Computed values

We ran HSE06+D3(BJ) on Se_i[0] in Pt2Se3 in C2/m (Se-rich limit, 30-atom supercell) (remark: doubtful: it includes the strain energy of another functional's geometry) and found that its formation energy E_f is 1.43 eV.
When the (100) facet of Zn2SnSiAs4 in I-42m (5.7 Å thick film) is calculated with PET-OMat-S (machine-learned potential), the surface energy per unit area is 0.60 J/m².
When Be_Sn in IrSn2 in Fm-3m (12.5% Be-doped) is calculated with HISS+SOC, the electronic density of states near the Fermi level (within about 0.4 eV) is 0.366 states/eV per atom.
We ran DFT-PBEsol on Zn_Nb[0] in NbZn2Ga in P4/mmm (32-atom supercell, referenced to the pure elements) and found that its formation energy E_f is 2.35 eV.
We ran r2SCAN+D3(BJ) on the (100) surface of IrAl3 in P42/mnm (16.3 Å film) and found that its work function is 4.56 eV.
When the (11-20) facet of scandium monosulphide (ScS) in P63/mmc (3.6 Å thick film) is calculated with BEEF-vdW, the electronic density of states near the Fermi level (within about 0.4 eV) is 0.655 states/eV per atom.
When SrZr2Pt2 in I4/mmm is calculated with OFR2, the electronic density of states near the Fermi level (within about 0.4 eV) is 0.577 states/eV per atom.
We ran SevenNet-l3i5 (machine-learned potential) on trilithium tantalate (Li3TaO4) in Pmn21 and found that its modulus of rigidity (Hill average) is 28.37 GPa, its isotropic Young's modulus in the Voigt–Reuss–Hill (VRH) scheme is 73.16 GPa, its ν_VRH is 0.289, its longitudinal sound velocity vl (polycrystalline) is 4.519 km s⁻¹, its transverse sound velocity vt of the polycrystalline aggregate is 2.460 km s⁻¹ and its θD from elastic constants is 359.2 K.
We ran PET-OMat-S (machine-learned potential) on Sb_Te (4-fold site) in Cs2Te3 in Immm (1 out of 21) and found that its substitution energy is 0.46 eV.
We ran SOGGA11 on Va_S[0] (site 6 of 8) in Zr2WMoS8 in Pm (supercell size: 24 atoms) and found that its electronic density of states near the Fermi level (within about 0.4 eV) is 0.462 states/eV per atom.
We ran PET-OMat-S (machine-learned potential) on N_i[0] in Ca2MgCu2 in P-3m1 (30-atom supercell, referenced to the pure elements) and found that its formation energy E_f is -1.38 eV.
We ran HSEsol on the (100) facet of GeSi3 in P-4m2 (13.6 Å thick hydrogen-passivated film) and found that its computed smallest direct gap is 1.437 eV.
When the (001) surface of MoNiSi in Pnma (10.4 Å film) is calculated with r2SCAN+SOC, the surface energy per unit area is 2.72 J/m².
When Na4MoN2S2 in P-1 is calculated with GAM, the computed VBM–CBM gap is 2.05 eV.
We ran AM05 on Pb_S[0] in MgPb2SSe2 in P3m1 (supercell size: 24 atoms) (remark: doubtful: the moment doesn't fit the electron count, so bands are partly filled on this k-mesh) and found that its M_tot per cell is 1.665 Bohr magnetons and its largest local magnetic moment (spin contribution) is 0.297 Bohr magnetons.
When the (100) facet of ZrTiSi4 in Pmma (3.6 Å thick film) is calculated with DFT-HSE06 (remark: doubtful), the electronic density of states near the Fermi level (within about 0.2 eV) is 0.423 states/eV per atom.
When N_i[0] in Sc3In2Al3N8 in P2/m (supercell size: 32 atoms) is calculated with DFT-PBEsol (remark: doubtful: the moment doesn't fit the electron count, so bands are partly filled on this k-mesh), the M_tot per cell is 0.750 Bohr magnetons and the largest local magnetic moment (spin contribution) is 0.133 Bohr magnetons.
We ran rVV10 on a neutral Mo-on-S antisite (site 3 of 6) in TaMoS3Se in P3m1 (36-atom cell, from the pure elements) and found that its formation energy E_f is 4.10 eV.
When CsLiSnCl6 in P312 is calculated with MACE-MPA-0+D3(BJ) (machine-learned potential), the C44 is 6.91 GPa, the ν_VRH is 0.306, the longitudinal sound velocity vl (polycrystalline) is 2.904 km s⁻¹, the transverse sound velocity vt of the polycrystalline aggregate is 1.535 km s⁻¹ and the θD from elastic constants is 161.1 K.
We ran DFT-PBEsol on Co3Pd in P-6m2 and found that its net magnetization is 1.34 Bohr magnetons per atom.
We ran DFT-HSE06 on Va_Se[0] (site 1 of 6) in TaWMoSe6 in Cm (27-atom supercell, referenced to the pure elements) (remark: doubtful: it includes the strain energy of another functional's geometry) and found that its formation energy E_f is 2.97 eV.
When Sc4SbS2 in Cmcm is calculated with OFR2, the average volume per atom is 20.0 Å^3/atom.
We ran DFT-HSE06 on Cs_i[0] in CsGaH4 in Pnma (48-atom supercell, referenced to the pure elements) (remark: doubtful: it includes the strain energy of another functional's geometry) and found that its formation energy E_f is 2.12 eV.
We ran DFT-r2SCAN on Sr5Ta4O15 in P-3m1 and found that its CBM effective mass is 0.80 m_e.
We ran BEEF-vdW on the (110) facet of TiAuZn2 in F-43m (11.0 Å thick film) (remark: doubtful: it includes the strain energy of another functional's geometry) and found that its surface energy per unit area is 1.14 J/m².
We ran DFT-r2SCAN on Pb substituting for Sb in Hf6IrSb2 in P31m (1 in 6) and found that its unit cell dimension a is 7.795 Å, its length of lattice vector c is 3.622 Å, its average of the 9 shortest interatomic distances from the doping site is 3.018 Å and its atomic volume change ΔΩ/Ω0 is 0.492 %.
When In_Ga (5-fold site) in LaGa6 in P4/nbm (1 out of 24) is calculated with rMS-RPBEl, the electronic density of states near the Fermi level (within about 0.4 eV) is 0.249 states/eV per atom.
We ran DFT-HSE06 on Va_W[0] (next to 3 C and 3 N) in TiWCN in P3 (36-atom supercell, referenced to the pure elements) (remark: doubtful: it includes the strain energy of another functional's geometry) and found that its formation energy E_f is 6.55 eV.
We ran DFT-PBEsol on Ta2W2MoRu5 in P2/m and found that its electronic density of states near the Fermi level (within about 0.4 eV) is 0.640 states/eV per atom.
When a neutral Ag vacancy (site 2 of 5) in Au5Ag7 in Pmm2 (36-atom cell, Ag-rich) is calculated with DFT (LDA) (remark: doubtful: it includes the strain energy of another functional's geometry), the formation energy E_f is 1.62 eV.
We ran HSE12 on the (100) surface of PtSnS in Pca21 (6.1 Å film) (remark: doubtful: it includes the strain energy of another functional's geometry) and found that its surface energy per unit area is 0.59 J/m².
When a neutral Hf vacancy in Sr2HfAlO6 in Fm-3m (40-atom cell, from the pure elements) is calculated with DFT-PBEsol, the formation energy E_f is 16.96 eV.